First-principles data

[r2SCAN] Zn2Al in P-3m1: formation energy = 0.02 eV per atom